- α-cristobalite SiO2(101) with 4.9 single Si-OH groups per nm², reaction O-VO(OiPr)2* + H2O → O-V(OH)2(OiPr)2* (addition across a double bond; following O-H* + VO(OiPr)3 → O-VO(OiPr)2* + iPrOH; the grafted V is bonded to one O of the surface), 1.63 nm² cell: transition-state theory on HSE06-D3(BJ)//r2SCAN+rVV10 (remark: not checked against measurements; a higher saddle may lie on the way) log10 of the surface reaction rate constant in s⁻¹, starting from the adsorbed state, at 300 °C 1.4, log10 of the surface reaction rate constant in s⁻¹, starting from the adsorbed state, at 400 °C 2.8
- MoOCl4* → MoCl4* + O* on Mo(110) precovered with 5.3 CO/nm², 1.12 nm² cell: r2SCAN+rVV10//rev-vdW-DF2 (remark: the same calculation in rev-vdW-DF2 missed its lab check on clean surfaces' barriers; a pose with a barely broken bond is lower; an adsorbed state may be short-lived; it may split as it lands; the saddle has no imaginary mode on a rigid slab; the layer rearranges into a higher form than its reference, and a lower one may exist; further bonds break past the saddle) forward activation barrier from the adsorbed reactant 0.03 eV